DFT results

1. substitutional S on the Al sublattice at the Σ3 (112)/[11̄0] STGB in L1_2 Al₃Sc, segregation site: most compressed Al, boundary area per solute atom = 1.64 nm²: r2SCAN (remark: not checked against measurements) segregation energy from a substitutional site in bulk Al3Sc (negative if bound) -0.53 eV
2. Si substituting for Sc at the coincidence interface of Al3Sc(111) with N-terminated WC-type TaN(0001), substituting on the most compressed Sc site, one solute atom per 0.87 nm², matched at 1:4 surface cells, rotated by 0°, TaN strained by -1.6% and -1.6%: r2SCAN (remark: not checked against measurements; an idealized interface, with no sites tried inside the TaN) segregation energy from a substitutional site in bulk Al3Sc (negative if bound) 0.02 eV
3. Si_Sc at the Al₃Sc(111)/α-quartz SiO₂(0001) coincidence interface with O-terminated SiO₂, solute replacing the most open Sc atom, one per 0.87 nm², 3:4 surface-cell coincidence, 30° rotation, strain on SiO₂ 1.7% and 1.7%: r2SCAN (remark: not checked against measurements; an idealized interface, with no sites tried inside the SiO2; the partner has distorted; a lower structure may exist; the solute relaxes over 1 Å off that site) segregation energy from a substitutional site in bulk Al3Sc (negative if bound) -1.66 eV